Relaxed structures from a DFT study of interstitial Ni at the As core of the Frank partial of vacancy type in GaAs (F-43m)

They can include metastable forms and reference structures, such as a clean host or a free molecule. Learned potentials proposed many of the starting structures, and made any amorphous part.

The defect in the dipole's cell (As308Ga308Ni, charge -1, net moment 1 μB), relaxed in r2SCAN:
617
Lattice="21.3215 -21.2769 -1.8854 20.0624 21.2769 1.9412 0 0 16.0337" pbc="T T T"
Ga 10.277 -3.659 -0.061
Ga 14.818 -7.398 0.044
Ga 7.863 -6.642 0.043
As 14.854 -4.968 0.034
Ga 17.199 -4.345 0.041
As 7.905 -4.177 0.03
Ga 3.352 -2.96 0.025
As 24.112 -2.105 0.041
As 17.274 -1.927 0.04
Ga 29.546 -1.689 0.042
Ga 19.58 -1.176 0.04
Ga 26.372 -1.216 0.033
Ga 12.701 -0.842 0.028
As 3.479 -0.475 0.025
As 19.106 -18.346 0.093
Ga 21.495 -17.584 0.095
As 21.566 -15.12 0.086
Ga 23.916 -14.338 0.091
Ga 16.943 -14.105 0.082
As 23.952 -11.872 0.074
As 17 -11.642 0.072
Ga 19.345 -10.952 0.073
Ga 26.263 -11.026 0.078
Ga 12.433 -10.411 0.071
As 26.278 -8.568 0.063
As 19.382 -8.504 0.062
As 12.453 -7.964 0.073
Ga 21.702 -7.755 0.063
Ga 28.511 -7.57 0.063
As 33.072 -7.465 0.077
Ga 35.274 -6.27 0.082
As 21.713 -5.31 0.052
As 28.495 -5.171 0.052
Ga 24.011 -4.539 0.054
Ga 30.555 -3.873 0.061
As 35.279 -3.74 0.07
Ga 37.637 -2.855 0.069
As 37.707 -0.358 0.057
As 12.795 1.445 0.807
As 11.638 4.687 1.687
Ga 11.319 -6.978 2.044
As 11.336 -4.512 2.03
As 4.501 -3.832 2.029
Ga 6.891 -3.162 2.047
As 20.695 -2.018 2.044
As 13.758 -1.761 2.048
Ga 23 -1.246 2.045
Ga 16.114 -1.099 2.021
As 7.127 -0.649 2.032
As 34.065 -0.305 2.049
Ga 4.791 0.311 1.999
Ga 31.877 0.996 2.035
As 22.996 1.181 2.031
As 16.288 1.297 2.023
Ga 25.301 1.959 2.03
Ga 18.544 2.093 2.022
As 4.966 2.815 1.984
As 32.157 3.479 2.024
Ga 7.375 3.608 2.01
Ga 34.542 4.03 2.028
As 25.307 4.365 2.02
As 18.548 4.523 2.014
Ga 27.65 4.932 2.019
Ga 14.031 5.239 1.984
Ga 20.833 5.306 2.014
As 7.337 6.178 1.96
As 34.649 6.516 2.017
As 27.726 7.364 2.007
Ga 9.498 7.488 1.988
As 14.109 7.645 2.04
As 20.853 7.744 2.002
Ga 30.104 7.868 2.009
Ga 23.164 8.484 2.002
Ga 16.344 8.578 2.016
As 9.546 9.98 1.952
As 30.124 10.322 1.999
As 23.187 10.925 1.99
As 16.303 11.021 1.985
Ga 11.683 11.317 1.978
Ga 25.526 11.606 1.992
Ga 18.607 11.863 1.985
As 25.56 14.05 1.979
As 18.634 14.319 1.972
Ga 20.974 15.103 1.974
As 21.041 17.562 1.961
As 22.685 -18.406 2.101
Ga 17.938 -17.495 2.097
As 25.113 -15.143 2.087
As 18.056 -15.016 2.087
Ga 20.415 -14.281 2.091
Ga 27.458 -14.287 2.083
As 20.475 -11.817 2.078
As 27.468 -11.779 2.074
As 13.546 -11.335 2.072
Ga 22.809 -11.044 2.081
Ga 15.898 -10.719 2.072
Ga 29.676 -10.599 2.064
As 22.84 -8.585 2.069
As 15.924 -8.271 2.065
As 29.753 -8.136 2.062
Ga 25.148 -7.758 2.071
As 8.963 -7.566 2.052
Ga 18.269 -7.626 2.063
Ga 31.89 -6.776 2.075
As 25.151 -5.307 2.059
As 18.298 -5.191 2.055
Ga 20.609 -4.454 2.054
Ga 27.406 -4.368 2.061
As 31.887 -4.266 2.066
Ga 13.742 -4.149 2.055
Ga 34.055 -2.934 2.066
As 27.734 -1.94 2.05
Ga 38.954 0.451 2.056
As 12.65 1.689 3.289
Ga 14.995 2.085 3.91
As 12.447 -7.932 4.042
Ga 3.362 -2.947 4.03
As 17.25 -1.91 4.034
Ga 29.547 -1.692 4.028
Ga 19.56 -1.171 4.036
Ga 12.687 -0.654 3.987
As 3.511 -0.463 4.005
Ga 8.396 0.218 4.042
Ga 1.172 0.396 4
As 30.539 0.504 4.044
Ga 35.361 0.514 4.044
As 26.403 1.16 4.046
Ga 21.867 2.02 4.033
As 8.599 2.858 4.007
As 35.617 3.045 4.036
Ga 3.76 3.655 3.989
As 28.739 4.122 4.043
Ga 10.761 4.374 4.038
As 15.147 4.489 3.995
As 21.925 4.453 4.022
Ga 31.127 4.484 4.04
Ga 24.227 5.198 4.038
Ga 17.404 5.345 4.001
As 10.653 6.92 4.047
As 31.211 6.941 4.02
Ga 33.574 7.483 4.023
As 24.277 7.627 4.005
As 17.462 7.777 4.016
Ga 12.807 8.195 4.013
Ga 26.615 8.282 3.99
Ga 19.751 8.587 4.013
As 12.864 10.662 3.99
As 26.642 10.714 3.99
As 19.75 11.035 3.992
Ga 29.016 11.256 4
Ga 15.101 11.747 3.988
Ga 22.075 11.801 3.992
As 15.139 14.234 3.974
As 22.12 14.256 3.98
Ga 24.474 14.974 3.985
Ga 17.458 15.121 3.974
As 17.5 17.593 3.961
Ga 19.872 18.397 3.964
As 19.971 20.875 3.952
As 19.108 -18.346 4.104
Ga 21.497 -17.585 4.107
As 21.578 -15.121 4.095
Ga 23.935 -14.342 4.097
Ga 16.94 -14.11 4.086
As 23.963 -11.875 4.085
As 16.999 -11.646 4.075
Ga 19.343 -10.953 4.079
Ga 26.279 -11.035 4.087
Ga 12.436 -10.383 4.061
As 26.286 -8.575 4.076
As 19.38 -8.503 4.068
Ga 21.701 -7.755 4.069
Ga 28.523 -7.584 4.079
Ga 14.813 -7.379 4.076
As 33.067 -7.446 4.086
Ga 7.868 -6.62 4.057
Ga 35.271 -6.26 4.085
As 21.712 -5.31 4.059
As 28.502 -5.181 4.066
As 14.841 -4.949 4.084
Ga 24.011 -4.54 4.061
Ga 17.186 -4.327 4.054
As 7.92 -4.153 4.052
Ga 30.556 -3.874 4.071
As 35.279 -3.733 4.069
Ga 10.279 -3.565 4.084
Ga 37.638 -2.852 4.075
As 24.109 -2.107 4.053
Ga 26.371 -1.22 4.057
As 37.709 -0.355 4.059
As 19.572 1.26 4.057
As 10.385 -1.176 4.601
Ga 28.618 1.833 4.8
As 4.505 -3.82 6.035
Ga 6.882 -3.095 6.038
As 20.67 -2.026 6.048
As 13.808 -1.526 6.039
Ga 16.165 -1.043 6.041
As 7.031 -0.551 6.025
Ga 4.735 0.347 6.018
Ga 31.937 0.876 6.045
As 22.951 1.171 6.036
As 16.056 1.361 6.029
Ga 25.227 1.921 6.037
Ga 18.382 2.108 6.03
As 4.952 2.843 6
As 32.156 3.415 6.032
As 11.995 3.556 6.008
Ga 7.36 3.675 6.002
Ga 34.529 4.021 6.038
As 25.347 4.349 6.025
As 18.51 4.533 6.018
Ga 13.905 5.072 6.011
Ga 27.676 5.068 6.024
Ga 20.809 5.294 6.02
As 7.319 6.234 5.989
As 34.646 6.508 6.029
As 14.005 7.515 5.999
As 27.714 7.464 6.014
Ga 9.442 7.605 5.995
As 20.873 7.736 6.008
Ga 30.108 7.89 6.017
Ga 16.254 8.514 6.002
Ga 23.18 8.489 6.01
As 9.511 10.068 5.979
As 30.133 10.341 6.008
As 23.192 10.93 5.997
As 16.279 10.977 5.99
Ga 11.673 11.343 5.984
Ga 25.536 11.598 6
Ga 18.588 11.844 5.991
As 25.57 14.05 5.99
As 18.628 14.307 5.979
Ga 20.971 15.101 5.981
As 21.048 17.563 5.968
As 22.686 -18.407 6.118
Ga 17.938 -17.493 6.106
As 25.113 -15.143 6.113
As 18.056 -15.014 6.093
Ga 20.415 -14.28 6.094
Ga 27.458 -14.286 6.12
As 20.475 -11.816 6.084
As 27.469 -11.778 6.105
As 13.537 -11.317 6.074
Ga 22.809 -11.043 6.085
Ga 15.897 -10.734 6.077
Ga 29.676 -10.598 6.12
As 22.84 -8.584 6.075
As 15.927 -8.294 6.066
As 29.753 -8.134 6.099
Ga 25.148 -7.757 6.076
As 8.981 -7.561 6.056
Ga 18.267 -7.629 6.068
Ga 11.359 -7.031 6.06
Ga 31.889 -6.771 6.093
As 25.153 -5.306 6.066
As 18.293 -5.195 6.057
As 11.375 -4.601 6.051
Ga 20.603 -4.46 6.059
Ga 27.409 -4.369 6.068
As 31.887 -4.259 6.08
Ga 13.713 -3.971 6.051
Ga 34.071 -2.949 6.076
As 27.752 -1.941 6.058
Ga 22.978 -1.255 6.05
As 34.127 -0.336 6.058
Ga 38.961 0.45 6.063
Ga 28.617 1.836 7.273
As 10.386 -1.18 7.479
As 10.654 6.919 7.946
Ga 7.868 -6.618 8.049
As 14.839 -4.952 8.023
As 7.919 -4.153 8.03
Ga 10.278 -3.565 8.012
Ga 3.366 -2.946 8.036
Ga 26.37 -1.217 8.046
As 3.513 -0.463 8.035
Ga 8.393 0.219 8.004
Ga 1.173 0.395 8.026
As 30.535 0.508 8.043
As 26.403 1.162 8.032
As 19.572 1.26 8.009
Ga 21.867 2.02 8.035
As 8.598 2.858 8.003
As 35.619 3.043 8.043
Ga 3.761 3.655 8.006
As 28.739 4.13 8.01
Ga 10.759 4.375 7.973
As 15.146 4.488 8.03
As 21.925 4.454 8.021
Ga 31.127 4.485 8.019
Ga 24.228 5.199 8.008
Ga 17.404 5.344 8.03
As 31.211 6.942 8.02
Ga 33.57 7.496 8.025
As 24.279 7.629 8.018
As 17.463 7.777 7.991
Ga 12.808 8.195 7.983
Ga 26.616 8.283 8.036
Ga 19.751 8.588 7.998
As 12.866 10.662 7.98
As 26.643 10.716 8.014
As 19.753 11.037 7.994
Ga 29.016 11.263 8.009
Ga 15.102 11.75 7.986
Ga 22.078 11.805 7.998
As 15.14 14.24 7.976
As 22.123 14.261 7.986
Ga 24.476 14.985 7.986
Ga 17.461 15.125 7.979
As 17.504 17.598 7.966
Ga 19.879 18.402 7.969
As 19.992 20.88 7.956
As 19.106 -18.347 8.114
Ga 21.495 -17.585 8.118
As 21.566 -15.121 8.103
Ga 23.916 -14.338 8.103
Ga 16.943 -14.106 8.096
As 23.952 -11.873 8.095
As 17.001 -11.643 8.085
Ga 19.345 -10.951 8.085
Ga 26.263 -11.026 8.096
Ga 12.43 -10.392 8.084
As 26.278 -8.567 8.088
As 19.381 -8.502 8.073
As 12.444 -7.939 8.082
Ga 21.701 -7.754 8.076
Ga 28.51 -7.568 8.094
As 33.073 -7.465 8.092
Ga 14.811 -7.383 8.052
Ga 35.275 -6.269 8.096
As 21.712 -5.309 8.064
As 28.495 -5.17 8.082
Ga 24.01 -4.539 8.067
Ga 17.185 -4.329 8.055
Ga 30.555 -3.872 8.086
As 35.28 -3.739 8.086
Ga 37.639 -2.855 8.083
As 24.109 -2.105 8.053
As 17.249 -1.911 8.052
Ga 29.546 -1.689 8.067
Ga 19.559 -1.171 8.055
Ga 12.69 -0.66 8.089
As 37.709 -0.358 8.07
Ga 35.361 0.512 8.069
Ga 14.998 2.083 8.145
As 12.655 1.684 8.771
Ga 13.743 -4.151 10.049
As 4.501 -3.832 10.046
Ga 6.891 -3.163 10.031
As 13.76 -1.764 10.034
As 7.128 -0.65 10.02
Ga 4.792 0.311 10.039
As 22.996 1.182 10.042
As 16.291 1.296 10.036
Ga 25.301 1.961 10.044
Ga 18.546 2.094 10.041
As 4.965 2.815 10.017
As 32.158 3.478 10.04
Ga 7.373 3.608 9.995
Ga 34.542 4.03 10.043
As 25.308 4.367 10.031
As 18.549 4.524 10.022
Ga 27.651 4.934 10.033
Ga 14.03 5.239 10.037
Ga 20.834 5.308 10.025
As 7.337 6.179 10.019
As 34.649 6.516 10.03
As 27.728 7.367 10.024
Ga 9.499 7.488 10.004
As 14.108 7.645 9.96
As 20.855 7.746 10.013
Ga 30.105 7.871 10.025
Ga 23.166 8.488 10.017
Ga 16.344 8.579 9.987
As 9.546 9.981 10.006
As 30.126 10.326 10.013
As 23.19 10.931 10.004
As 16.305 11.022 9.992
Ga 11.683 11.318 9.986
Ga 25.529 11.616 10.006
Ga 18.61 11.867 9.996
As 25.567 14.061 9.993
As 18.639 14.323 9.985
Ga 20.98 15.109 9.988
As 21.052 17.569 9.976
As 22.689 -18.41 10.127
Ga 17.934 -17.496 10.114
As 25.093 -15.152 10.109
As 18.053 -15.017 10.102
Ga 20.411 -14.28 10.105
Ga 27.427 -14.293 10.101
As 20.47 -11.817 10.093
As 27.454 -11.785 10.105
As 13.546 -11.335 10.078
Ga 22.802 -11.041 10.095
Ga 15.898 -10.719 10.083
Ga 29.66 -10.61 10.094
As 22.835 -8.583 10.084
As 15.924 -8.271 10.068
As 29.753 -8.147 10.098
Ga 25.14 -7.752 10.087
As 8.963 -7.566 10.058
Ga 18.269 -7.626 10.074
Ga 11.32 -6.979 10.074
Ga 31.897 -6.788 10.097
As 25.147 -5.302 10.075
As 18.297 -5.191 10.059
As 11.337 -4.514 10.068
Ga 20.608 -4.454 10.065
Ga 27.4 -4.359 10.08
As 31.89 -4.277 10.087
Ga 34.056 -2.939 10.083
As 20.695 -2.018 10.051
As 27.73 -1.933 10.068
Ga 22.999 -1.245 10.056
Ga 16.115 -1.099 10.062
As 34.065 -0.308 10.064
Ga 38.954 0.45 10.069
Ga 31.878 0.996 10.051
As 11.636 4.685 10.324
As 12.796 1.444 11.25
As 10.953 6.662 11.82
Ga 15.07 2.117 11.947
Ga 3.35 -2.96 12.042
As 17.276 -1.926 12.047
Ga 29.546 -1.691 12.045
Ga 12.702 -0.84 12.048
As 3.478 -0.475 12.015
Ga 1.149 0.394 12.017
Ga 21.878 2.021 12.049
As 8.567 2.583 11.993
Ga 11.053 2.995 11.963
Ga 3.771 3.644 12.019
As 15.186 4.508 12.023
As 21.933 4.454 12.032
Ga 17.449 5.351 12.024
As 31.211 6.941 12.035
Ga 33.575 7.483 12.035
As 24.274 7.628 12.022
As 17.448 7.784 12.013
Ga 12.903 8.213 11.962
Ga 26.613 8.283 12.007
Ga 19.742 8.587 12.019
As 12.882 10.666 11.989
As 26.642 10.714 12.004
As 19.75 11.036 12.005
Ga 29.016 11.256 12.013
Ga 15.118 11.751 12
Ga 22.075 11.801 12.007
As 15.146 14.236 11.986
As 22.12 14.256 11.995
Ga 24.474 14.974 11.999
Ga 17.464 15.124 11.988
As 17.503 17.594 11.975
Ga 19.874 18.398 11.976
As 19.972 20.875 11.96
As 19.103 -18.348 12.121
Ga 21.491 -17.587 12.124
As 21.567 -15.122 12.112
Ga 23.919 -14.34 12.114
Ga 16.939 -14.109 12.102
As 23.95 -11.874 12.102
As 16.996 -11.645 12.089
Ga 19.34 -10.953 12.094
Ga 26.259 -11.026 12.104
Ga 12.439 -10.403 12.074
As 26.276 -8.568 12.092
As 19.378 -8.504 12.08
As 12.456 -7.958 12.052
Ga 21.697 -7.754 12.084
Ga 28.511 -7.574 12.096
As 33.076 -7.474 12.103
Ga 14.822 -7.396 12.085
Ga 7.863 -6.645 12.063
Ga 35.277 -6.269 12.101
As 21.71 -5.309 12.072
As 28.496 -5.174 12.083
As 14.857 -4.967 12.074
Ga 24.007 -4.537 12.076
Ga 17.201 -4.344 12.07
As 7.906 -4.179 12.054
Ga 30.555 -3.875 12.088
As 35.28 -3.74 12.085
Ga 37.638 -2.854 12.09
As 24.108 -2.104 12.066
Ga 19.581 -1.175 12.052
Ga 26.368 -1.214 12.071
As 37.706 -0.358 12.072
Ga 8.233 0.079 12.122
As 30.54 0.504 12.06
Ga 35.358 0.512 12.058
As 26.403 1.164 12.061
As 19.586 1.256 12.068
As 35.615 3.043 12.052
As 28.739 4.123 12.058
Ga 31.126 4.484 12.055
Ga 24.233 5.199 12.051
Ga 10.278 -3.663 12.154
As 10.353 -1.244 12.778
Ga 28.619 1.834 12.816
As 6.899 -0.697 14.042
Ga 4.661 0.332 14.035
As 16.088 1.34 14.046
Ga 18.418 2.104 14.047
As 5.002 2.818 14.017
As 32.154 3.415 14.049
Ga 7.477 3.577 14.02
As 11.831 3.905 14.028
As 25.347 4.35 14.042
As 18.545 4.53 14.034
Ga 13.974 5.105 14.028
Ga 27.676 5.068 14.04
Ga 20.836 5.296 14.036
Ni 10.949 6 14.021
As 7.277 6.162 14.005
As 34.645 6.507 14.043
Ga 9.358 7.536 14.007
As 27.712 7.463 14.03
As 14.028 7.554 14.017
As 20.858 7.738 14.024
Ga 30.107 7.888 14.033
Ga 16.273 8.527 14.019
Ga 23.169 8.486 14.026
As 9.529 9.992 13.992
As 30.132 10.338 14.022
As 23.187 10.925 14.014
As 16.291 10.986 14.006
Ga 11.702 11.305 14
Ga 25.532 11.588 14.015
Ga 18.596 11.848 14.007
As 25.562 14.038 14.005
As 18.628 14.309 13.995
Ga 20.969 15.097 13.996
As 21.039 17.558 13.983
As 22.689 -18.411 14.126
Ga 17.934 -17.493 14.122
As 25.094 -15.152 14.124
As 18.052 -15.013 14.111
Ga 20.41 -14.279 14.113
Ga 27.429 -14.294 14.135
As 20.47 -11.815 14.101
As 27.455 -11.785 14.106
As 13.539 -11.327 14.092
Ga 22.802 -11.04 14.104
Ga 15.898 -10.738 14.095
Ga 29.662 -10.613 14.121
As 22.835 -8.581 14.091
As 15.931 -8.298 14.084
As 29.755 -8.149 14.096
Ga 25.14 -7.752 14.093
As 8.972 -7.576 14.074
Ga 18.272 -7.638 14.087
Ga 11.361 -7.109 14.077
Ga 31.896 -6.784 14.103
As 25.148 -5.301 14.082
As 18.302 -5.206 14.075
As 11.413 -4.686 14.067
Ga 20.61 -4.464 14.078
Ga 27.403 -4.36 14.083
As 31.889 -4.27 14.091
Ga 13.755 -4.056 14.068
As 4.459 -3.865 14.052
Ga 6.83 -3.21 14.055
Ga 34.072 -2.954 14.091
As 20.683 -2.03 14.066
As 27.748 -1.935 14.072
As 13.872 -1.616 14.057
Ga 22.988 -1.255 14.069
Ga 16.221 -1.065 14.058
As 34.127 -0.338 14.074
Ga 38.949 0.448 14.08
Ga 31.938 0.875 14.061
As 22.957 1.171 14.054
Ga 25.231 1.923 14.055
Ga 34.527 4.021 14.053
As 10.351 -1.243 15.33
Ga 28.617 1.836 15.289
Ga 8.231 0.082 15.962
Ga 1.149 0.393 16.044
As 19.584 1.255 16.032
Ga 3.771 3.643 16.011
As 28.738 4.129 16.028
As 15.185 4.506 16.035
As 21.931 4.453 16.045
Ga 31.126 4.484 16.037
Ga 24.232 5.198 16.029
Ga 17.448 5.348 16.04
As 31.21 6.941 16.036
Ga 33.571 7.489 16.042
As 24.272 7.626 16.034
As 17.447 7.78 16.027
Ga 19.739 8.582 16.025
As 12.882 10.664 16.013
As 26.638 10.708 16.031
As 19.745 11.03 16.014
Ga 29.011 11.248 16.027
Ga 15.117 11.754 16.007
Ga 22.069 11.79 16.016
As 15.143 14.24 15.996
As 22.105 14.242 16.004
Ga 24.454 14.948 16.004
Ga 17.462 15.125 15.997
As 17.5 17.596 15.984
Ga 19.873 18.399 15.986
As 19.976 20.876 15.972
As 30.535 0.508 16.06
Ga 35.36 0.512 16.087
As 26.405 1.163 16.051
Ga 21.877 2.02 16.054
Ga 15.069 2.116 16.14
As 8.568 2.585 16.054
Ga 11.057 2.989 16.093
As 35.615 3.043 16.059
Ga 12.904 8.212 16.069
Ga 26.611 8.277 16.052
As 10.955 6.661 16.215
